DFT results

4H-SiC (space group P63mc), Rh on C's site, 4H polytype, quasi-cubic (k) C site, charge +1 / r²SCAN / distance from Rh to Si (the 3 nearest Si) 2.21 Å / stretching force constant between Rh and Si (the 3 nearest Si) 14.2 eV/Å² / distance from Rh to Si (the 4th nearest Si) 2.24 Å / stretching force constant between Rh and Si (the 4th nearest Si) 11.7 eV/Å²